Simulation summary

## gallium mononitride (GaN), phosphorus atom occupying a nitrogen lattice site paired with a nitrogen vacancy defect, charge state +1, C1 symmetry
RPBE at r2SCAN's lattice results
average distance between the defect P atom and 4 neighboring Ga atoms: 2.216 Å